| Formula | Case | Functional | Remark | E$_{th}$ (thermochemical, 0 K) [eV] |
|---|---|---|---|---|
| gas-phase dissociative ionization e⁻ + EtCOOH → CH3CH2CO2⁺ (rearranged) + H + 2 e⁻ | parent molecule: propionic acid | PBE0-D3(BJ)//ωB97X-D3(BJ) | - | 11.67 |
| gas-phase ion-pair formation e⁻ + InCl2(dmp) → InCl(dmp)⁺ + Cl⁻ + e⁻ | dmp: 3-dimethylaminopropyl | B2GP-PLYP-D3(BJ)//ωB97X-D3(BJ) | not checked against measurements | 6.49 |
| gas-phase dissociative electron attachment e⁻ + GaMeBr2 → GaMeBr⁻ + Br | - | ωB97M-V//ωB97X-D3(BJ) | not checked against measurements | 1.69 |
| gas-phase dissociative electron attachment e⁻ + PPhCl2 → PPhCl⁻ + Cl | - | B2GP-PLYP-D3(BJ)//ωB97X-D3(BJ) | not checked against measurements | 1.60 |
| gas-phase dissociative electron attachment e⁻ + BMe2I → BMeI + CH3⁻ | - | PBE0-D3(BJ)//ωB97X-D3(BJ) | not checked against measurements | 4.40 |
| gas-phase dissociative ionization e⁻ + AsHMe → AsH⁺ + CH3 + 2 e⁻ | - | r²SCAN-D4//ωB97X-D3(BJ) | not checked against measurements | 12.17 |
| the gas-phase dissociative electron attachment e⁻ + ZnMe(OiPr) → Zn(OiPr)⁻ + CH3 | - | B2GP-PLYP-D3(BJ)//ωB97X-D3(BJ) | not checked against measurements | 1.47 |
| gas-phase dissociative electron attachment e⁻ + ZrCp(NH2) → ZrCp + NH2⁻ | - | CCSD(T)//ωB97X-D3(BJ) | not checked against measurements; a ground state's spin is unsure | 3.78 |
| OsOCl$_2$⁻ formation by electron attachment to gas-phase OsO$_2$Cl$_2$ with loss of a neutral oxygen atom | - | ωB97M-V//ωB97X-D3(BJ) | not checked against measurements | 2.05 |
| the gas-phase dissociative electron attachment e⁻ + BMe2(OMe) → BMe2 + OCH3⁻ | - | PBE0-D3(BJ)//ωB97X-D3(BJ) | not checked against measurements | 4.21 |
| gas-phase dissociative electron attachment e⁻ + nBuSH → CH2CH2SH⁻ (as loosely held pieces) + C2H5 | parent molecule: 1-butanethiol | r²SCAN-D4//ωB97X-D3(BJ) | not checked against measurements | 1.48 |
| the gas-phase dissociative electron attachment e⁻ + TaCl5(NMe3) → TaCl5⁻ + NMe3 | - | r²SCAN-D4//ωB97X-D3(BJ) | not checked against measurements | -1.37 |
| the gas-phase dissociative ionization e⁻ + LaMe3 → LaMe2⁺ + CH3 + 2 e⁻ | - | B2GP-PLYP-D3(BJ)//ωB97X-D3(BJ) | not checked against measurements | 7.87 |
| the gas-phase dissociative electron attachment e⁻ + Ir(PF3)3 → Ir(PF3)2⁻ + PF3 | - | B2GP-PLYP-D3(BJ)//ωB97X-D3(BJ) | not checked against measurements | -0.98 |
| the gas-phase dissociative electron attachment e⁻ + BH2(SiH3) → BH(SiH3) + H⁻ | - | r²SCAN-D4//ωB97X-D3(BJ) | not checked against measurements | 3.43 |
| gas-phase dissociative electron attachment e⁻ + AlH(OEt) → AlH⁻ + OEt | - | r²SCAN-D4//ωB97X-D3(BJ) | not checked against measurements; a structure keeps a stray imaginary mode | 3.11 |
| the gas-phase dissociative electron attachment e⁻ + PH(tBu) → P(tBu)⁻ + H | - | r²SCAN-D4//ωB97X-D3(BJ) | not checked against measurements | 2.39 |
| gas-phase dissociative ionization e⁻ + Ru(allyl)I(CO)2 → Ru(allyl)(CO)2⁺ + I + 2 e⁻ | - | ωB97M-V//ωB97X-D3(BJ) | not checked against measurements | 9.27 |
| gas-phase reaction e + (AlBr$_3$)2 → AlBr$_3$⁺ + AlBr$_3$ + 2e (dissociative ionisation) | - | PBE0-D3(BJ)//ωB97X-D3(BJ) | not checked against measurements | 11.58 |
| gas-phase ion-pair formation e⁻ + MoO2(OMe) → MoO2⁻ + OCH3⁺ (rearranged) + e⁻ | - | B2GP-PLYP-D3(BJ)//ωB97X-D3(BJ) | not checked against measurements | 9.84 |
| dissociative ionization of gaseous CoCl by electron impact to form Co⁺ + Cl + 2 e⁻ | - | CCSD(T)//ωB97X-D3(BJ) | not checked against measurements; spin-contaminated | 11.34 |
| gas-phase dissociative electron attachment e⁻ + GaMe(nBu) → Ga(nBu) + CH3⁻ | - | PBE0-D3(BJ)//ωB97X-D3(BJ) | not checked against measurements | 1.58 |
| GeF$_4$⁻/GeF$_4$(py) DEA channel (gas phase, intact pyridine as the neutral fragment) | py: pyridine | r²SCAN-D4//ωB97X-D3(BJ) | not checked against measurements | -0.68 |
| gas-phase ion-pair dissociation e⁻ + AsH$_2$I → AsH$_2$⁺ + I⁻ + e⁻ | - | B2GP-PLYP-D3(BJ)//ωB97X-D3(BJ) | not checked against measurements | 8.46 |
| loss of F⁻ from SnF$_3$(OH) on gas-phase electron attachment to leave neutral SnF$_2$(OH) | - | ωB97M-V//ωB97X-D3(BJ) | not checked against measurements | 1.26 |
| the gas-phase dissociative ionization e⁻ + Si3H8 → SiH(SiH3)2 + H⁺ + 2 e⁻ | - | ωB97M-V//ωB97X-D3(BJ) | not checked against measurements | 17.14 |
| gas-phase ion-pair formation e⁻ + SiH(NMe2)3 → SiH(NMe2)2⁺ + NMe2⁻ + e⁻ | - | PBE0-D3(BJ)//ωB97X-D3(BJ) | not checked against measurements | 9.02 |
| the gas-phase dissociative ionization e⁻ + AlCpMe2 → AlCpMe + CH3⁺ + 2 e⁻ | - | ωB97M-V//ωB97X-D3(BJ) | not checked against measurements | 13.13 |
| gas-phase dissociative attachment (e + GeH$_2$(CO) → CO + GeH$_2$⁻) | - | PBE0-D3(BJ)//ωB97X-D3(BJ) | not checked against measurements | -0.24 |
| gas-phase dissociative ionization e⁻ + SiI(OMe)3 → SiI(OMe)2⁺ + OCH3 + 2 e⁻ | - | PBE0-D3(BJ)//ωB97X-D3(BJ) | not checked against measurements | 11.43 |
| gas-phase dissociative ionization e⁻ + AlCl(NHMe) → AlCl + NHMe⁺ (rearranged) + 2 e⁻ | - | CCSD(T)//ωB97X-D3(BJ) | not checked against measurements | 8.13 |
| the gas-phase dissociative electron attachment e⁻ + MoEtCl4 → MoEtCl3 + Cl⁻ | - | r²SCAN-D4//ωB97X-D3(BJ) | not checked against measurements | -1.24 |